{"compound": "Sn₂Hg₂Sr", "space_group": "P2₁/m", "method": "DFT (PBEsol)", "N(E) within ~0.2 eV of EF [states/eV per atom]": 0.245}